- tetragonal CuYLu2 (P4/mmm, no. 123): DFT (r2SCAN) (remark: the magnetic order is undecided) magnetization M 0.17 μB/atom
- Mo2TcAl2Si4 (I4/mmm): DFT (PBEsol) magnetization M 0.00 μB/atom
- hexagonal TaCr4N5 (P-6m2, no. 187): DFT (r2SCAN) (remark: the magnetic order is undecided) magnetization M 0.00 μB/atom
- rhombohedral Cu3LuSe2I2 (R3m, no. 160): hybrid DFT (HSE06) magnetization M 0.00 μB/atom
- cubic LaLiRb2F6 (Fm-3m, no. 225): DFT (r2SCAN) magnetization M 0.00 μB/atom
- Cu2ZnB2Se5 (C2): hybrid DFT (HSE06) magnetization M 0.00 μB/atom
- PdSbPo (R3): r2SCAN+rVV10 magnetization M 0.00 μB/atom
- orthorhombic SbSeI (Pnma, no. 62): optB86b-vdW magnetization M 0.00 μB/atom
- rhombohedral ZnBe3CuPt (R3m, no. 160): DFT (r2SCAN) magnetization M 0.00 μB/atom
- tetragonal Os2YbP2 (I4/mmm, no. 139): DFT (r2SCAN) magnetization M 0.00 μB/atom
- trigonal MgH2 (P-3m1, no. 164): DFT (r2SCAN) magnetization M 0.00 μB/atom
- NaTl2ScF6 (Fm-3m): r2SCAN+rVV10 magnetization M 0.00 μB/atom
- tetragonal MnRb2Br4 (I4/mmm, no. 139): r2SCAN+U+rVV10 magnetization M 0.00 μB/atom
- Ba2(BH4)Br3 (R3m): r2SCAN+rVV10 magnetization M 0.00 μB/atom
- hexagonal BiAgLi (P-6m2, no. 187): DFT (PBEsol) magnetization M 0.00 μB/atom
- orthorhombic TaThN3 (Imma, no. 74): DFT (r2SCAN) magnetization M 0.00 μB/atom
- tetragonal MoLi2O4 (P-42m, no. 111): DFT (r2SCAN) magnetization M 0.00 μB/atom
- B2 RbH: r2SCAN+rVV10 magnetization M 0.00 μB/atom
- tetragonal Ag2Zr3Yb (P4/mmm, no. 123): DFT (PBE) magnetization M 0.00 μB/atom
- tetragonal Mn4NiS5 (I4/m, no. 87): r2SCAN+rVV10 magnetization M 0.00 μB/atom
- rhombohedral MoZrLi2O6 (R3, no. 146): hybrid DFT (HSE06) magnetization M 0.00 μB/atom
- orthorhombic TlSr2N (Cmcm, no. 63): rev-vdW-DF2 magnetization M 0.00 μB/atom
- monoclinic Mo2Na2O7 (P21, no. 4): r2SCAN+rVV10 magnetization M 0.00 μB/atom
- Li3Cu2Si (P-3m1): r2SCAN+rVV10 magnetization M 0.00 μB/atom